DFT results

1. H/Ru(0001) (1 ML, fcc hollow), Cl atom (bonded to 3 Ru of the surface) of reacted Cl2 (split into 2 × Cl (on Ru)), adsorbate coverage of 0.99 per nm²: r2SCAN on r2SCAN+rVV10 geometries (remark: other products may be lower) Bader charge on Cl in the ground state -0.38 e, Bader charge of Cl with the core hole (hole charge included) 0.01 e, ΔN$_{Bader}$ of the adsorbate (core-hole state minus ground state, overestimates charge transfer) 0.64
2. OH-terminated m-HfO$_{2}$($\bar{1}$11) (terminal OH: 2.3 nm⁻², bridging OH: 2.3 nm⁻²), Cl atom (in Cl3Si; bonded to Si) of the adsorbed product of the step O-H* + SiCl4 → O-SiCl3* + HCl, adsorbate coverage of 0.76 per nm²: r2SCAN on r2SCAN+rVV10 geometries (remark: the product may have lower forms) Bader charge on Cl in the ground state -0.74 e, Bader charge of Cl with the core hole (hole charge included) 0.03 e, ΔN$_{Bader}$ of the adsorbate (core-hole state minus ground state, overestimates charge transfer) 0.18
3. clean (100) surface of TiN, Cl atom (bonded to Ti of the surface) of reacted SiCl4 (split into Cl3Si (on Ti) and Cl (on Ti)), adsorbate coverage of 0.86 per nm²: r2SCAN on r2SCAN+rVV10 geometries (remark: other products may be lower) Bader charge on Cl in the ground state -0.67 e, Bader charge of Cl with the core hole (hole charge included) -0.01 e, ΔN$_{Bader}$ of the adsorbate (core-hole state minus ground state, overestimates charge transfer) 0.43
4. (2×1)-reconstructed Si(100) surface with each dimer atom capped by one H, Cl atom (bonded to Hf; one of 4 alike) of intact adsorbed HfCl4, adsorbate coverage of 0.85 per nm²: r2SCAN on r2SCAN+rVV10 geometries Bader charge on Cl in the ground state -0.59 e, Bader charge of Cl with the core hole (hole charge included) 0.11 e, ΔN$_{Bader}$ of the adsorbate (core-hole state minus ground state, overestimates charge transfer) 0.14, range (max − min) of Cl 2p3/2 shifts over like atoms in the initial-state approximation 0.14 eV
5. α-Al$_{2}$O$_{3}$ (0001) (hydroxylated, bridging OH: 15.3 nm⁻²), Cl atom (in AlCl; bonded to Al) of the adsorbed product of the step O-H* + O-AlMeCl* → (O)2AlCl* + CH4 (earlier: AlMe2Cl monomer binds at O-H and loses Me as CH4), adsorbate coverage of 0.73 per nm²: r2SCAN on r2SCAN+rVV10 geometries (remark: the product may have lower forms) Bader charge on Cl in the ground state -0.84 e, Bader charge of Cl with the core hole (hole charge included) 0.03 e, ΔN$_{Bader}$ of the adsorbate (core-hole state minus ground state, overestimates charge transfer) 0.13
6. clean (110) surface of RuAl, Cl atom (bonded to 2 Ru and Al of the surface) of reacted SiMe3Cl (split into C2H6Si (on Ru), CH3 (on Ru) and Cl (on Al and Ru)), adsorbate coverage of 1.00 per nm²: r2SCAN on r2SCAN+rVV10 geometries (remark: other products may be lower) Bader charge on Cl in the ground state -0.63 e, Bader charge of Cl with the core hole (hole charge included) -0.11 e, ΔN$_{Bader}$ of the adsorbate (core-hole state minus ground state, overestimates charge transfer) 0.56
7. bare amorphous InGaZnO4, Cl atom (bonded to Si; Cl-Si 2.09 Å; one of 2 alike) of intact adsorbed SiCl4, coverage 0.86 per nm²: r2SCAN on r2SCAN+rVV10 geometries (remark: one small patch, and a learned potential made the glass; at best metastable, as a reacted form is lower) Bader charge on Cl in the ground state -0.72 e, Bader charge of Cl with the core hole (hole charge included) 0.01 e, ΔN$_{Bader}$ of the adsorbate (core-hole state minus ground state, overestimates charge transfer) 0.13, range (max − min) of Cl 2p3/2 shifts over like atoms in the initial-state approximation 0.50 eV
8. (2×2) phase of fcc-site O on Ir(111) at 1/4 ML coverage, Cl atom (bonded to Ir of the surface) of reacted HCl (split into Cl (on Ir) and H (on Ir)), adsorbate coverage of 0.98 per nm²: r2SCAN on r2SCAN+rVV10 geometries (remark: other products may be lower) Bader charge on Cl in the ground state -0.37 e, Bader charge of Cl with the core hole (hole charge included) 0.07 e, ΔN$_{Bader}$ of the adsorbate (core-hole state minus ground state, overestimates charge transfer) 0.56
9. β-Si$_{3}$N$_{4}$ (0001) surface without adsorbates, Cl atom (in BCl2; bonded to B) of reacted BCl3 (split into BCl2 (on N and Si) and Cl (on Si)), adsorbate coverage of 0.67 per nm²: r2SCAN on r2SCAN+rVV10 geometries (remark: the surface is metastable, as it has a lower form; other products may be lower) Bader charge on Cl in the ground state -0.68 e, Bader charge of Cl with the core hole (hole charge included) 0.04 e, ΔN$_{Bader}$ of the adsorbate (core-hole state minus ground state, overestimates charge transfer) 0.23
10. β-gallium sesquioxide [C2/m], carbon on the oxygen site next to chlorine on the oxygen site, charge -1, on the O site with 4 Ga at 1.87 to 2.07 Å and the O site with 3 Ga at 1.84 to 1.94 Å, atom: Cl with 3 Ga at 2.20 to 2.50 Å and 2 O at 2.79 Å, part of the defect: r2SCAN ground-state Bader charge of Cl -0.66 e
11. bare Al(111), Cl atom (in Cl3Si; bonded to Si; one of 2 alike) of reacted SiCl4 (split into Cl3Si (on Al) and Cl (on Al)), coverage 0.91 per nm²: r2SCAN on r2SCAN+rVV10 geometries (remark: other products may be lower) Bader charge on Cl in the ground state -0.74 e, Bader charge of Cl with the core hole (hole charge included) -0.06 e, ΔN$_{Bader}$ of the adsorbate (core-hole state minus ground state, overestimates charge transfer) 0.50
12. adsorbate-free Mo (110) facet, Cl atom (bonded to 3 Mo of the surface) of the adsorbed product of the step MoOCl4 → MoOCl3* + Cl*, adsorbate coverage of 0.89 per nm²: r2SCAN on r2SCAN+rVV10 geometries (remark: the product may have lower forms) Bader charge on Cl in the ground state -0.61 e, Bader charge of Cl with the core hole (hole charge included) -0.10 e, ΔN$_{Bader}$ of the adsorbate (core-hole state minus ground state, overestimates charge transfer) 0.57
13. clean CoSi$_{2}$(111) with the surface stacking sequence Si/Co/Si, Cl atom (bonded to Si and Co of the surface) of reacted MoCl5 (split into Cl3Mo (on Co and Si), Cl (on Co and Si) and Cl (on Si)), adsorbate coverage of 0.91 per nm²: r2SCAN on r2SCAN+rVV10 geometries (remark: other products may be lower) Bader charge on Cl in the ground state -0.67 e, Bader charge of Cl with the core hole (hole charge included) -0.08 e, ΔN$_{Bader}$ of the adsorbate (core-hole state minus ground state, overestimates charge transfer) 0.52
14. a-SiO$_{2}$ functionalized with OH at 4.1 groups/nm², Cl atom (in a molecule with no bond to the surface; bonded to Si; one of 6 alike) of intact adsorbed Si2Cl6, adsorbate coverage of 0.69 per nm²: r2SCAN on r2SCAN+rVV10 geometries (remark: one small patch, and a learned potential made the glass; the surface is metastable, as it has a lower form) Bader charge on Cl in the ground state -0.72 e, Bader charge of Cl with the core hole (hole charge included) 0.02 e, ΔN$_{Bader}$ of the adsorbate (core-hole state minus ground state, overestimates charge transfer) 0.04, range (max − min) of Cl 2p3/2 shifts over like atoms in the initial-state approximation 0.46 eV
15. cubic common salt [Fm$\bar{3}$m]: r2SCAN Bader charge of Cl (on the site beside 6 Na) -0.88 e, Bader charge of Na (on the site beside 6 Cl) 0.88 e
16. clean (110) surface of NiAl, Cl atom (bonded to Mo, and to Al of the surface; Cl-Mo 2.68 Å, Cl-surface Al 2.25 Å) of intact adsorbed MoOCl4, adsorbate coverage of 1.08 per nm²: r2SCAN on r2SCAN+rVV10 geometries (remark: may be in another magnetic state; at best metastable, as a reacted form is lower) Bader charge on Cl in the ground state -0.75 e, Bader charge of Cl with the core hole (hole charge included) -0.10 e, ΔN$_{Bader}$ of the adsorbate (core-hole state minus ground state, overestimates charge transfer) 0.56
17. adsorbate-free Rh (111) facet, Cl atom (in Cl2Si; bonded to Si) of reacted SiH2Cl2 (split into Cl2Si (on Rh) and 2 × H (on Rh)), adsorbate coverage of 1.01 per nm²: r2SCAN on r2SCAN+rVV10 geometries (remark: other products may be lower) Bader charge on Cl in the ground state -0.73 e, Bader charge of Cl with the core hole (hole charge included) -0.06 e, ΔN$_{Bader}$ of the adsorbate (core-hole state minus ground state, overestimates charge transfer) 0.80
18. clean (10$\bar{1}$0) surface of AlN, Cl atom (bonded to Si, and to Al of the surface; one of 2 alike) of intact adsorbed SiH2Cl2, adsorbate coverage of 1.08 per nm²: r2SCAN on r2SCAN+rVV10 geometries (remark: at best metastable, as a reacted form is lower) Bader charge on Cl in the ground state -0.79 e, Bader charge of Cl with the core hole (hole charge included) -0.06 e, ΔN$_{Bader}$ of the adsorbate (core-hole state minus ground state, overestimates charge transfer) 0.16